DFT results

DFT-r2SCAN predicts that orthorhombic Mg₈RhPd₂ [No. 71] has a plasma frequency of 5.36 eV, a rms Fermi velocity of 7.20 ×10⁵ m/s, a resistivity times mean free path of 13.0 ×10⁻¹⁶ Ω m², a lowest plasma frequency of 4.36 eV, a highest plasma frequency of 5.87 eV and a resistivity times mean free path along best axis of 11.2 ×10⁻¹⁶ Ω m².